Calculated properties

| Crystal | Space group | Functional | Remark | Result |
|---|---|---|---|---|
| tetragonal PtNiTa2 | P4mm, #99 | r2SCAN | - | mean interband ε″ (800–2500 nm) 27 |
| orthorhombic Al16Ni9La2 | Immm, #71 | r2SCAN | - | mean atomic volume 15 Å3/atom |
| orthorhombic IrHf3N | Cmcm, #63 | r2SCAN | metallic, and in good metals electrons carry most of the heat | ratio of bulk modulus to shear modulus 2.03; longitudinal sound velocity v_L 4.70 km s⁻¹; transverse speed of sound 2.56 km s⁻¹; average sound velocity 2.86 km s⁻¹; T_Debye 335 K; amorphous limit of the lattice thermal conductivity 0.85 W/mK |
| tetragonal BiSn5La8 | I-4, #82 | r2SCAN | - | bulk modulus B_0 49 GPa |
| LiHgI3 | Cmc21 | r2SCAN+rVV10 | - | stiffness matrix element C11 27.6 GPa; stiffness matrix element C12 10.1 GPa; stiffness matrix element C13 10.2 GPa; stiffness matrix element C22 21.1 GPa; stiffness matrix element C23 5.3 GPa; stiffness matrix element C33 38.1 GPa |
| tetragonal PbKCsCl4 | I4mm, #107 | r2SCAN+rVV10 shifted to the HSE06 gap | - | n(E ⊥ c) at 589 nm 1.85; n (E ∥ c, λ = 589 nm) 1.79 |
| tetragonal GaZnPt | P4/nmm, #129 | r2SCAN | - | spectral extent of optical hyperbolicity 0.00 eV; mean interband ε″ (800–2500 nm) 32 |
| orthorhombic PdLaGeSi | Cmcm, #63 | r2SCAN | - | main component V_zz of the EFG tensor at Si -4.10 ×10²¹ V/m²; η of the EFG at Si 0.18 |